Calculated properties

| formula | symmetry | case | theory | remark | result |
|---|---|---|---|---|---|
| zincblende GaP | F-43m, #216 | complex of phosphorus-site nitrogen and interstitial hydrogen, charge +1, C3v symmetry, atom: the defect's N, with 1 H and 3 Ga as neighbours | r2SCAN | - | single-atom (Einstein) wavenumber (stiffest axis, with all other atoms held) 923 cm-1; single-atom (Einstein) wavenumber (middle axis, with all other atoms held) 486 cm-1; single-atom (Einstein) wavenumber (softest axis, with all other atoms held) 486 cm-1 |
| OH-terminated α-cristobalite SiO2(101) with 4.9 single Si-OH groups per nm² | - | band of the Si-O stretch of OH bonded to Hf and Si (one mode per cell) at the reacting site after the step Hf-O-H* + SiH3(NiPr2) → Hf-O-SiH3* + HNiPr2 (earlier: HfCl4 binds at O-H and loses Cl as HCl, then H2O replaces the grafted group's Cl with OH, releasing HCl (three times)), 1.6 nm² surface cell | PBEsol | not checked against measurements; the product may have lower forms | infrared intensity (per cell, field normal to the surface) 56 km/mol |
| oxygen-vacancy–nitrogen complex near the interface of an amorphous Al2O3 film on amorphous InGaZnO4 | - | 0.7 Å from interface 2 on the amorphous InGaZnO4 side | TASK | one site in one model; the glass itself may hold the carrier; the passivant doesn't stay bonded at the defect; includes a wider rearrangement of the stack; an unsure charge correction; its depth differs with its charge; the same calculation in HSE06 missed its lab check | transition level above valence band of amorphous InGaZnO4 (+5/+1) 0.80 eV |
| Si0.5Ge0.5(100)-(2×1), with one F on each dimer atom | - | etch step (*Ge)(*Si)(*SiF)GeF + F2(g) → (*Ge)(*SiF)GeF2 + *SiF (F2 breaking the Ge-Si back bond), at the Ge that starts bonded to F at 1.75, Si at 2.40, Si at 2.47 and Ge at 2.44 Å, whose 2.40 Å bond breaks, 1.22 nm² cell | r²SCAN+rVV10 | one random arrangement of the alloy | length of the new Ge-F bond in the product 1.73 Å; length of the new Si-F bond in the product 1.63 Å |
| cubic Y2O3 | Ia-3 | interstitial O next to interstitial O, charge -1, spin 1/2, about C1 symmetry, nucleus: O with 1 O at 1.46 Å and 3 Y at 2.29 to 2.40 Å, part of the defect, 4.46 Å from the atom with the most spin | r²SCAN on HSE06 geometries | this charge is never the stable one; in a test radical the isotropic part was over 25% off the all-electron value | isotropic ¹⁷O hyperfine coupling a -1.57 MHz; axial ¹⁷O hyperfine coupling b (A∥ = a + 2b) -0.88 MHz |
| aqueous-phase Si–N bond scission by H3PO4 + H3O⁺ in the SiCN model cluster Si(CH3)(NH2)2-NHSiH3 | - | microsolvated by 3 additional H2O, c(preassociated etchant) = 1 mol/L, associative path | LC-ωPBE-D3(BJ)/SMD//B3LYP-D4 | this method missed its lab check | Gibbs energy of the reactant complex relative to the separated reactants (25 °C) -45.2 kJ/mol; Gibbs energy of the first transition state relative to the separated reactants (Si-O forms, 25 °C) -28.0 kJ/mol; Gibbs energy of the first intermediate relative to the separated reactants (adduct, 25 °C) -98.7 kJ/mol; Gibbs energy of the second transition state relative to the separated reactants (H transfer, 25 °C) -62.9 kJ/mol; Gibbs energy of the second intermediate relative to the separated reactants (adduct, 25 °C) -77.0 kJ/mol; Gibbs energy of the third transition state relative to the separated reactants (Si-N breaks, 25 °C) -51.8 kJ/mol |
| α-GaN | - | complex of gallium-site iron and gallium-site lithium, charge -2, Cs symmetry, local vibrational mode: the 5th highest of 9, mainly a stretch of N-Li, in a phonon gap | r2SCAN | its lab check passed, but had no case like this | harmonic wavenumber 500 cm-1; harmonic wavenumber (¹⁵N in place of ¹⁴N at an N 2.03 Å from the defect's Li) 492 cm-1 |
| Cl-terminated (-111) surface of monoclinic HfO2 with 9.2 Cl atoms per nm² | - | reaction Hf(SCH3)3* + Cl* → Hf vacancy + HfCl(SCH3)3(g) at a top Hf atom (originally bonded to 4 O and 3 Cl), 1.31 nm² supercell | HSE06-D3(BJ)//r²SCAN+rVV10 | not checked against measurements; includes the strain of a crowded layer; may include a rearrangement of the surface | desorption energy of the etch product 3.39 eV |
| solid Bi(C3HF6O)3(py)2 (C3HF6O has SMILES [O-]C(C(F)(F)F)C(F)(F)F) | - | molecular crystal, P32, Z = 3 (primitive cell) | r²SCAN+rVV10//rev-vdW-DF2 | the same calculation in rev-vdW-DF2 missed its lab check on differences between like compounds | static sublimation energy (no vibrations) 181.9 kJ/mol; sublimation enthalpy at 298 K 176.4 kJ/mol |
| clean β-Si3N4(0001) slab | - | surface N atom (bonded to 2 Si, and to Si of the adsorbate; 0.2 Å below the adsorbate-free surface's top heavy atom) beside intact adsorbed Si(OEt)4, 0.67 nm⁻² coverage | PBEsol ΔSCF on r²SCAN+rVV10 geometries | its lab check passed, but had no case like this; the surface is metastable, as it has a lower form; partly dissociated, with a bond stretched by over 18% | core-level N 1s binding energy (from the vacuum level of the adsorbate-free surface, calibrated to one measured line) 403.34 eV; core-level N 1s binding-energy shift (relative to the substrate's own line) 0.53 eV |
| monoclinic HfO2(001) sandwiched between TiN(111) electrodes | - | Ti atom (bonded to 1 H at 1.95 Å, 3 N at 2.03 to 2.10 Å and 1 O at 2.21 Å; bonded to the added H; in the electrode's outer plane) at interstitial H (0.9 Å outside the electrode's outer plane) in a stack | r2SCAN | one small model of the interface | Bader charge of Ti (ground state) 1.51 e |
| monoclinic ZrO2 | P21/c, #14 | zirconium-site strontium, charge -1, spin 1/2, about C1 symmetry, nucleus: Zr with 7 O at 2.05 to 2.26 Å, 6.83 Å from the atom with the most spin | HSE06 | this charge is never the stable one | quadrupole coupling eQVzz/h of ⁹¹Zr -22.2 MHz; field-gradient asymmetry η 0.16; net spin on the atom (in its Voronoi cell) 0.000 electrons |